According to DFT-r2SCAN, Chevrel-type Mo6CdSe8 has a number of 4d electrons per cadmium atom in filled states of 10, a Cd 4d-band center vs. EF (occupied states) of -9.35 eV, a number of 4d electrons per molybdenum atom in filled states of 5.2, a Mo 4d-band center vs. EF (occupied states) of -2.43 eV, a number of 4p electrons per selenium atom in filled states of 4.5 and a Se 4p-band center vs. EF (occupied states) of -3.38 eV.
According to DFT-r2SCAN, AlMoTi3 in No. 63 has a number of 3d electrons per titanium atom in filled states of 2.9, a Ti 3d-band center vs. EF (occupied states) of -1.33 eV, a number of 4d electrons per molybdenum atom in filled states of 5.6, a Mo 4d-band center vs. EF (occupied states) of -1.68 eV, a number of 3p electrons per aluminum atom in filled states of 2.6 and an Al 3p-band center vs. EF (occupied states) of -2.50 eV.
According to r2SCAN+rVV10, V2RuTe6 in No. 15 has a number of 4d electrons per ruthenium atom in filled states of 7.5, a Ru 4d-band center vs. EF (occupied states) of -2.47 eV, a number of 3d electrons per vanadium atom in filled states of 3.9, a V 3d-band center vs. EF (occupied states) of -1.63 eV, a number of 5s electrons per tellurium atom in filled states of 1.8 and a Te 5s-band center vs. EF (occupied states) of -11.46 eV.
At the r2SCAN+rVV10 level, Au2NiBa8 in No. 12 shows a number of 5p electrons per barium atom in filled states of 6.0, a Ba 5p-band center vs. EF (occupied states) of -14.47 eV, a number of 3d electrons per nickel atom in filled states of 9.2, a Ni 3d-band center vs. EF (occupied states) of -1.49 eV, a number of 5d electrons per gold atom in filled states of 9.8 and an Au 5d-band center vs. EF (occupied states) of -4.89 eV.
According to DFT-r2SCAN, AgRuLa3 in No. 62 has a number of 4d electrons per silver atom in filled states of 9.7 and an Ag 4d-band center vs. EF (occupied states) of -5.10 eV.
According to DFT-r2SCAN, In9Sc2Ca in No. 123 has a number of 3d electrons per scandium atom in filled states of 2.0, a Sc 3d-band center vs. EF (occupied states) of -1.72 eV, a number of 5s electrons per indium atom in filled states of 1.2, an In 5s-band center vs. EF (occupied states) of -5.46 eV, a number of 5p electrons per indium atom in filled states of 2.1 and an In 5p-band center vs. EF (occupied states) of -3.26 eV.
At the DFT-r2SCAN level, Ga2Y5Sb in No. 140 shows a number of 4d electrons per yttrium atom in filled states of 2.0, an Y 4d-band center vs. EF (occupied states) of -1.78 eV, a number of 4s electrons per gallium atom in filled states of 1.2, a Ga 4s-band center vs. EF (occupied states) of -6.32 eV, a number of 4p electrons per gallium atom in filled states of 2.5 and a Ga 4p-band center vs. EF (occupied states) of -1.68 eV.
At the r2SCAN+rVV10 level, GaRb2BS4 in No. 70 shows a number of 4p electrons per rubidium atom in filled states of 6.0, a VBM-referenced center of mass of the occupied Rb 4p partial DOS of -10.32 eV, a number of 4s electrons per gallium atom in filled states of 0.9, a VBM-referenced center of mass of the occupied Ga 4s partial DOS of -7.27 eV, a number of 4p electrons per gallium atom in filled states of 1.7 and a number of 2p electrons per boron atom in filled states of 2.3.